Computed values

formula & space group & functional & mixing enthalpy with respect to P2/m Rb$_2$YScSe$_4$ and P2/m Rb$_2$YScS$_4$ [meV/atom] \\
\hline
ScYRb$_2$Se$_2$S$_2$ & P2/m, no. 10 & r2SCANh & 4.905 \\